First-principles data

| crystal | theory | remark | result |
|---|---|---|---|
| SiTiGeOx glass (Si:Ti:Ge = 42:32:26) | r2SCAN+rVV10 | a learned potential made the glass | mass density (ρ) 3.078 g/cm^3; Young's modulus (Y) 66.0 GPa; avg. CN of cations 4.31; average bond length 1.737 Å; formation energy relative to the pure elements -2.71 eV atom⁻¹ |
| Si0.5Hf0.19Zr0.18Ta0.13Ox glass | r2SCAN+rVV10 | a learned potential made the glass | mass density (ρ) 4.790 g/cm^3; Young's modulus (Y) 85.4 GPa; avg. CN of cations 4.94; average bond length 1.892 Å; formation energy relative to the pure elements -3.21 eV atom⁻¹ |
| hafnium yttrium oxynitride glass (Hf0.7Y0.3O0.925N0.617) | r2SCAN with HSE06's shift | a learned potential made the glass | calculated Tauc band gap 3.48 eV; optical constant n at 633 nm 2.349 |
| zirconium hafnium oxynitride glass (Zr0.58Hf0.42O1.455N0.364) | r2SCAN with HSE06's shift | a learned potential made the glass | calculated Tauc band gap 3.73 eV; optical constant n at 633 nm 2.322 |
| Hf0.37Al0.33Si0.3Ox glass | r2SCAN+rVV10 | a learned potential made the glass | mass density (ρ) 5.262 g/cm^3; Young's modulus (Y) 103 GPa; avg. CN of cations 4.93; average bond length 1.896 Å; formation energy relative to the pure elements -3.29 eV atom⁻¹ |
| Si0.72Zn0.28Ox glass | r2SCAN | a learned potential made the glass | static dielectric constant 5.34 |
| Se0.47Ge0.21S0.2Te0.12 glass | r2SCAN+rVV10 | a learned potential made the glass | mass density (ρ) 4.027 g/cm^3; Young's modulus (Y) 14.5 GPa; average number of nearest neighbors per atom 2.44; average bond length 2.372 Å; formation energy relative to the pure elements -0.120 eV atom⁻¹ |
| amorphous Co52Fe28P20 | r2SCAN | a learned potential made the glass | mass density (ρ) 7.744 g/cm^3; average number of nearest neighbors per atom 12.1; average bond length 2.517 Å; formation energy relative to the pure elements -0.127 eV atom⁻¹ |
| non-crystalline Zr0.67Cu0.33 | r2SCAN | a learned potential made the glass | mass density (ρ) 7.029 g/cm^3; average number of nearest neighbors per atom 12.2; average bond length 3.016 Å; formation energy relative to the pure elements -0.00368 eV atom⁻¹ |
| Ge0.43Sb0.2Te0.19Se0.18 glass | r2SCAN+rVV10 | a learned potential made the glass | mass density (ρ) 5.405 g/cm^3; Young's modulus (Y) 33.7 GPa; average number of nearest neighbors per atom 3.14; average bond length 2.628 Å; formation energy relative to the pure elements 0.0275 eV atom⁻¹ |
| amorphous In55Sn28Zn17 oxide | r2SCAN+rVV10 | a learned potential made the glass | mass density (ρ) 6.670 g/cm^3; Young's modulus (Y) 112 GPa; avg. CN of cations 5.54; average bond length 2.113 Å; formation energy relative to the pure elements -1.76 eV atom⁻¹ |
| non-crystalline Fe0.72B0.16Si0.12 | r2SCAN | a learned potential made the glass | mass density (ρ) 6.973 g/cm^3; average number of nearest neighbors per atom 12.1; average bond length 2.485 Å; formation energy relative to the pure elements -0.0453 eV atom⁻¹ |